According to DFT (r2SCAN), B2 AuLi (with the lattice vectors of AuZn) has a density of states within about 0.2 eV of the Fermi energy of 0.215 states/eV per atom, a Fermi-surface average of v_F of 11.90 10⁵ m/s, a C11 of 43.86 GPa, a C12 of 47.94 GPa and a C44 of 36.27 GPa. According to DFT (PBE), hexagonal MnNiGe has a density of states within about 0.2 eV of the Fermi energy of 0.711 states/eV per atom, a DOS spin polarization near E_F of -18.71 % and a maximum atom-resolved spin moment of 2.897 Bohr magnetons. According to DFT (PBEsol), NiAgCu4Al2 (#160) (-0.8% strain applied along the [11-20] axis) has a density of states within about 0.2 eV of the Fermi energy of 0.305 states/eV per atom, a strain energy E_s of 0.003 meV per atom and a uniaxial stress (+ tensile, − compressive) of -0.046 GPa. According to DFT (PBEsol), CoCu3 (#65) (biaxial ε_∥ = -1.5%, (001) plane) (remark: doubtful: the average over energy may be far from the value at the Fermi level itself, and can even change the other way) has a density of states within about 0.2 eV of the Fermi energy of 0.699 states/eV per atom and a DOS spin polarization near E_F of -50.30 %. According to rev-vdW-DF2, a two-dimensional (2D) nanosheet of SnIn2Se4 has a density of states within about 0.2 eV of the Fermi energy of 0.273 states/eV per atom. At the DFT (PBE) level, MnS (P63/mmc) (-2.4% uniaxial strain along [0001]) (remark: doubtful) shows a density of states within about 0.2 eV of the Fermi energy of 0.085 states/eV per atom. According to DFT (LDA), a two-dimensional (2D) nanosheet of VWSe4 has a density of states within about 0.2 eV of the Fermi energy of 0.429 states/eV per atom. At the DFT (PBEsol) level, Fe2Co2Ni (#107) shows a density of states within about 0.2 eV of the Fermi energy of 1.254 states/eV per atom, a DOS spin polarization near E_F of -74.08 % and a maximum atom-resolved spin moment of 2.552 Bohr magnetons. According to r2SCAN+D3(BJ), GeSSe (#156) has a density of states within about 0.2 eV of the Fermi energy of 0.150 states/eV per atom. At the DFT (PBEsol) level, GeGa2Te4 (#119) (with the lattice vectors of GeSb2Te4) shows a density of states within about 0.2 eV of the Fermi energy of 0.643 states/eV per atom. At the rev-vdW-DF2 level, ScNbN2Br2 (#187) (with the lattice vectors of ScNbN2I2) shows a density of states within about 0.2 eV of the Fermi energy of 0.858 states/eV per atom. According to PBE+rVV10L, Pt2ZnCoO4 (#10) (remark: doubtful: the average over energy may be far from the value at the Fermi level itself, and can even change the other way) has a density of states within about 0.2 eV of the Fermi energy of 0.591 states/eV per atom. At the rev-vdW-DF2 level, GaAlNAs (#160) shows a density of states within about 0.2 eV of the Fermi energy of 0.235 states/eV per atom. At the DFT (PBEsol) level, Ta3Re7 (#156) shows a density of states within about 0.2 eV of the Fermi energy of 0.930 states/eV per atom. According to DFT (LDA), Ti2CS2 (I4/mmm) (at 6 GPa) (remark: doubtful) has a density of states within about 0.2 eV of the Fermi energy of 0.312 states/eV per atom. At the r2SCAN+D3(BJ) level, distorted 1T-NbTe2 (biaxial ε_∥ = +0.8%, (001) plane) shows a density of states within about 0.2 eV of the Fermi energy of 0.395 states/eV per atom, a strain energy E_s of 0.842 meV per atom and a mean biaxial stress (tension positive) of 0.757 GPa.